We ran PBEsol+DMFT on TaW2Mo2 (R-3m) and found that its largest lasting magnetic moment of any d shell in the paramagnetic regime is 0.018 μB, its largest instantaneous d-electron local moment is 1.736 μB and its effective mass enhancement is 1.036.